First-principles data

crystal & symmetry & system & method & remark & result & observed \\
\hline
alpha-aluminum(III) oxide & R$\bar{3}$c & Br$_{\mathrm{O}}$, M$_{tot}$ = 1 μ_B at q = +2, M$_{tot}$ = 0 μ_B at q = +1, metastable state at q = +1 & DD-r²SCAN & one charge is never the lowest (negative U) & transition level above valence band (+2/+1) 2.06 eV; transition level below conduction band (+2/+1) 8.09 eV & - \\
O_S defect in a free-standing 1T-ZrS$_2$ monolayer & - & - & dielectric-dependent range-separated hybrid r²SCAN & the defect holds the carrier little better than the perfect sheet does; such values missed their lab check & transition level above valence band (+2/0) 0.16 eV; transition level below conduction band (+2/0) 2.70 eV; transition level relative to the vacuum level (+2/0) -7.35 eV & - \\
hafnium zirconate & P2$_1$ & Mg$_{\mathrm{Hf}}$, alloy with an ordered atomic arrangement & HSE06 & the host's gap may be too narrow & transition level above valence band (0/-2) 1.41 eV; transition level below conduction band (0/-2) 4.33 eV & - \\
zincblende boron nitride & - & Zn$_{\mathrm{i}}$ & r²SCAN with HSE06 band edges & a lower state may be missing; the guest may have taken a host atom's site; the host's gap may be too narrow & transition level above valence band (+2/0) 3.15 eV; transition level below conduction band (+2/0) 2.64 eV & - \\
α-calcium difluoride & - & B$_{\mathrm{F}}$ & DD-RSH-CAM & the host's gap may be too wide & transition level above valence band (0/-1) 9.80 eV; transition level below conduction band (0/-1) 3.54 eV; transition level above valence band (-1/-2) 11.91 eV; transition level below conduction band (-1/-2) 1.43 eV; transition level above valence band (-2/-4) 12.30 eV; transition level below conduction band (-2/-4) 1.04 eV & - \\
H_Se defect in a free-standing 1T-PtSe$_2$ monolayer & - & - & dielectric-dependent range-separated hybrid r²SCAN & such values missed their lab check & transition level above valence band (+1/0) 0.85 eV; transition level below conduction band (+1/0) 1.62 eV; transition level relative to the vacuum level (+1/0) -5.59 eV; transition level above valence band (0/-1) 1.60 eV; transition level below conduction band (0/-1) 0.88 eV; transition level relative to the vacuum level (0/-1) -4.85 eV & - \\
ferroelectric LiNbO3 & R3c & W on Li's site & DD-RSH-CAM & spin-orbit coupling matters here, and is left out; less sure for a partly filled d or f shell; an unsure finite-size correction & transition level above valence band (+5/+4) 4.11 eV; transition level below conduction band (+5/+4) 2.19 eV & - \\
o-hafnium(IV) oxide & Pca2$_1$ & vanadium incorporated on the Hf sublattice & HSE06 & less sure for a partly filled d or f shell; the host's gap may be too narrow; this method missed its lab check & transition level above valence band (+1/0) 1.71 eV; transition level below conduction band (+1/0) 4.37 eV; transition level above valence band (0/-1) 2.48 eV; transition level below conduction band (0/-1) 3.59 eV; transition level above valence band (-1/-2) 4.60 eV; transition level below conduction band (-1/-2) 1.47 eV & - \\
wurtzite aluminium nitride & - & Si$_{\mathrm{Al}}$ & HSE06 + a hydrogenic model with r²SCAN's band mass & the host's gap may be too narrow; this method missed its lab check & transition level above valence band (+1/0) 5.53 eV; transition level below conduction band (+1/0) 0.06 eV & AlN (P63mc): defect level below the conduction band 0.32 eV (for Si, donor, activation energy, Hall effect), defect level below the conduction band 62 meV, or 0.062 eV (for Si, donor) \\
tetragonal barium metatitanate & P4mm & Na$_{\mathrm{Ba}}$ & r²SCAN with HSE06 band edges & the perfect host is probably unstable at 0 K; the host's gap is unsure; the carriers probably lie mostly on the host's atoms; this method missed its lab check & transition level above valence band (+1/-1) 0.44 eV; transition level below conduction band (+1/-1) 2.87 eV & - \\
C_Se point defect in suspended monolayer GaSe & - & - & dielectric-dependent range-separated hybrid r²SCAN & such values missed their lab check & transition level above valence band (+1/0) 0.47 eV; transition level below conduction band (+1/0) 3.27 eV; transition level relative to the vacuum level (+1/0) -6.33 eV; transition level above valence band (0/-1) 1.77 eV; transition level below conduction band (0/-1) 1.96 eV; transition level relative to the vacuum level (0/-1) -5.02 eV & - \\
α-gallium mononitride & - & Se$_{\mathrm{N}}$ & DD-RSH-CAM + a hydrogenic model with r²SCAN's band mass & this method missed its lab check & transition level above valence band (+1/0) 3.61 eV; transition level below conduction band (+1/0) 0.03 eV & - \\
zincblende zinc monoselenide & - & P$_{\mathrm{Se}}$ & DD-RSH-CAM & a lower state may be missing; a charge may not be stable; this method missed its lab check & transition level above valence band (+1/0) 0.11 eV; transition level below conduction band (+1/0) 2.97 eV & - \\
bixbyite Y2O3 & - & Mn on Y's site, in its lowest form at each charge & HSE06 & not checked against measurements & transition level above valence band (0/-1) 2.75 eV; pressure coefficient of the transition level's height above the valence band (0/-1) 52 meV/GPa; pressure coefficient of the transition level's depth below the conduction band (0/-1) -23 meV/GPa & - \\
Dy2O3 & Ia-3 & interstitial Zn & HSE06 & a lower state may be missing; a charge may not be stable; the host's gap may be too narrow; this method missed its lab check; 4f levels left out & transition level above valence band (-1/-2) 5.23 eV; transition level below conduction band (-1/-2) 0.24 eV & - \\
indium gallium zinc oxide & P2/m & N$_{\mathrm{O}}$, with an ordered cation distribution, O site with local environment 2 Ga + 2 Zn, mean neighbour distance 1.99 Å, net spin moment 1 μB when the charge is +2 and 2 μB when it is +1, in a metastable geometry when it is +1 & DD-r²SCAN & one charge is never the lowest (negative U) & transition level above valence band (+2/+1) 3.70 eV; transition level below conduction band (+2/+1) 0.39 eV & - \\
S_Sn point defect in unsupported puckered 2D SnS & - & - & dielectric-dependent range-separated hybrid r²SCAN & the same atoms are lower as another defect; one charge is never the lowest in HSE06 (negative U); an unsure charge correction; such values missed their lab check & transition level above valence band (-1/-2) 1.44 eV; transition level below conduction band (-1/-2) 1.65 eV; transition level relative to the vacuum level (-1/-2) -4.23 eV & - \\
NH2 on S's site in free-standing monolayer 2H-MoS2 & - & - & HSE06 & such values missed their lab check & transition level above valence band (+1/0) 0.86 eV; transition level below conduction band (+1/0) 1.36 eV; transition level relative to the vacuum level (+1/0) -5.52 eV & - \\
As on S's site in free-standing monolayer 1T-SnS2 & - & - & dielectric-dependent range-separated hybrid r²SCAN & one charge is never the lowest in HSE06 (negative U); such values missed their lab check & transition level above valence band (+1/0) 1.75 eV; transition level below conduction band (+1/0) 1.84 eV; transition level relative to the vacuum level (+1/0) -6.28 eV; transition level above valence band (0/-1) 1.85 eV; transition level below conduction band (0/-1) 1.74 eV; transition level relative to the vacuum level (0/-1) -6.18 eV & - \\
2H-WSe2 & P63/mmc & Ge on W's site & G0W0 from r²SCAN + r²SCAN+rVV10 relaxation energies & a lower state may be missing; not converged with the cell's size; not checked against measurements & transition level above valence band (0/-1) 0.39 eV & - \\
gallium(III) antimonide-I & - & Sn$_{\mathrm{Sb}}$ & r²SCAN+rVV10 with HSE06 band edges + a hydrogenic model with r²SCAN's band mass & an unsure finite-size correction; spin-orbit coupling matters here, and is left out; this method missed its lab check & transition level above valence band (0/-1) 0.02 eV; transition level below conduction band (0/-1) 0.86 eV & - \\
hexagonal lanthanum sesquioxide & P$\bar{3}$m1 & Ru$_{\mathrm{i}}$ & DD-RSH-CAM & a lower state may be missing; less sure for a partly filled d or f shell; r2SCAN misplaces the host's 4f levels; an unsure finite-size correction; the host's gap may be too wide; this method missed its lab check & transition level above valence band (+5/+4) 1.51 eV; transition level below conduction band (+5/+4) 4.77 eV & - \\
rutile MgF2 & P42/mnm & Zr on Mg's site & DD-RSH-CAM & less sure for a partly filled d or f shell; the host's gap may be too wide & transition level above valence band (+2/+1) 8.44 eV; transition level below conduction band (+2/+1) 5.76 eV; transition level above valence band (+1/0) 11.09 eV; transition level below conduction band (+1/0) 3.12 eV; transition level above valence band (0/-2) 13.27 eV; transition level below conduction band (0/-2) 0.93 eV & - \\
beta-trisilicon tetranitride & - & Rh$_{\mathrm{i}}$, charge-state-specific ground-state geometry & r²SCAN & not checked against measurements & transition level above valence band (0/-1) 3.08 eV; pressure coefficient of the transition level's height above the valence band (0/-1) -2 meV/GPa; pressure coefficient of the transition level's depth below the conduction band (0/-1) 17 meV/GPa & - \\